the gas-phase ion-pair formation e⁻ + H3PO3 → HOPHO2⁺ (rearranged) + H⁻ + e⁻, parent molecule: phosphonic acid by CCSD(T)//ωB97X-D3(BJ) (remark: not checked against measurements) -> Eth (thermochemical, 0 K) 11.31 eV
the gas-phase dissociative ionization e⁻ + ReBr4 → ReBr3 + Br⁺ + 2 e⁻ by PBE0-D3(BJ)//ωB97X-D3(BJ) (remark: not checked against measurements) -> Eth (thermochemical, 0 K) 14.51 eV
gas-phase dissociative electron attachment e⁻ + n-C3F7I → CF3CFCF2I⁻ (as loosely held pieces) + F, parent molecule: heptafluoro-1-iodopropane by r2SCAN-D4//ωB97X-D3(BJ) (remark: not checked against measurements) -> Eth (thermochemical, 0 K) 1.40 eV
Cl⁻ production by DEA to gas-phase WHCl5 with WHCl4 as the neutral fragment by B2GP-PLYP-D3(BJ)//ωB97X-D3(BJ) (remark: not checked against measurements) -> Eth (thermochemical, 0 K) -1.19 eV
gas-phase dissociative ionization e⁻ + AlMe(iPr) → Al(iPr) + CH3⁺ + 2 e⁻ by B2GP-PLYP-D3(BJ)//ωB97X-D3(BJ) (remark: not checked against measurements) -> Eth (thermochemical, 0 K) 11.64 eV
gas-phase dissociative electron attachment e⁻ + TiCpBr → TiCp⁻ + Br by CCSD(T)//ωB97X-D3(BJ) (remark: not checked against measurements; a ground state's spin is unsure) -> Eth (thermochemical, 0 K) 4.30 eV
gas-phase dissociative ionization e⁻ + ZnMe(nBu) → ZnMe + nBu⁺ (rearranged) + 2 e⁻ by ωB97M-V//ωB97X-D3(BJ) (remark: not checked against measurements) -> Eth (thermochemical, 0 K) 9.89 eV
gas-phase ion-pair formation e⁻ + GeHMeCl → GeHCl⁻ + CH3⁺ + e⁻ by PBE0-D3(BJ)//ωB97X-D3(BJ) (remark: not checked against measurements) -> Eth (thermochemical, 0 K) 10.48 eV
Zr⁻ + F channel of DEA to gaseous ZrF by PBE0-D3(BJ)//ωB97X-D3(BJ) (remark: not checked against measurements; a ground state's spin is unsure; an atom's spin-orbit lowering may be too small) -> Eth (thermochemical, 0 K) 5.67 eV
electron-impact ion-pair formation from gas-phase MnOCl2 giving MnCl2⁺ and O⁻ by CCSD(T)//ωB97X-D3(BJ) (remark: not checked against measurements; some of this molecule's thresholds have a large triples correction; spin-contaminated) -> Eth (thermochemical, 0 K) 11.86 eV
the gas-phase ion-pair formation e⁻ + SnH(NH2)3 → SnH(NH2)2⁺ + NH2⁻ + e⁻ by CCSD(T)//ωB97X-D3(BJ) (remark: not checked against measurements) -> Eth (thermochemical, 0 K) 9.13 eV
gas-phase dissociative electron attachment e⁻ + SiCl3(OPh) → SiCl2(OPh) + Cl⁻ by r2SCAN-D4//ωB97X-D3(BJ) (remark: not checked against measurements) -> Eth (thermochemical, 0 K) 1.10 eV